Computed values

With r²SCAN, we obtain for V migration by the interstitial mechanism in monoclinic ZrO2 (P21/c) (path: the lowest for long-range travel along one line, charge +2) (remark: a rival form or path lies close; the supercell may bias an open shell's anisotropy; a doubtful electronic state; not checked against measurements) a migration barrier at a hydrostatic volume change of -1.5% of 2.502 eV, a migration barrier at a hydrostatic volume change of +1.5% of 2.176 eV, a migration barrier at -1% strain under uniaxial stress along [100] of 2.434 eV and a migration barrier at +1% strain under uniaxial stress along [100] of 2.237 eV. Calculations on Be(i) migration in bixbyite Sc2O3 (path: the lowest for long-range travel, charge +2) with r²SCAN (remark: not checked against measurements) yield a migration barrier at a hydrostatic volume change of -1.5% of 1.557 eV, a migration barrier at a hydrostatic volume change of +1.5% of 1.737 eV, a migration barrier at -2% biaxial strain in the (001) plane in the most favourable orientation of 1.442 eV, a migration barrier at -1% strain under uniaxial stress along [110] in the most favourable orientation of 1.568 eV and a migration barrier at +1% strain under uniaxial stress along [110] in the most favourable orientation of 1.664 eV. With r²SCAN, we obtain for vacancy-assisted diffusion of substitutional N on O sites in C-type Y2O3 (path: the lowest for long-range travel, charge -1) (remark: a rival form or path lies close; not checked against measurements) a migration barrier at a hydrostatic volume change of -1.5% of 2.114 eV, a migration barrier at a hydrostatic volume change of +1.5% of 2.076 eV, a migration barrier at -2% biaxial strain in the (001) plane in the most favourable orientation of 2.029 eV, a migration barrier at +2% biaxial strain in the (001) plane in the most favourable orientation of 2.019 eV, a migration barrier at -1% strain under uniaxial stress along [110] in the most favourable orientation of 2.089 eV and a migration barrier at +1% strain under uniaxial stress along [110] in the most favourable orientation of 2.075 eV. Calculations on Cr(i) migration in sinoite (Si2N2O) (path: the lowest for long-range travel along one line, charge +2) with r²SCAN (remark: a rival form or path lies close; the supercell may bias an open shell's anisotropy; not checked against measurements) yield a migration barrier at a hydrostatic volume change of -1.5% of 0.315 eV, a migration barrier at a hydrostatic volume change of +1.5% of 0.305 eV, a migration barrier at +2% biaxial strain in the (001) plane of 0.260 eV, a migration barrier at -1% strain under uniaxial stress along [100] of 0.311 eV and a migration barrier at +1% strain under uniaxial stress along [100] of 0.293 eV.